- MgN2V (R-3m), treated as non-magnetic: v2-sregTM density of states within about 0.4 eV of the Fermi level 0.492 states/eV per atom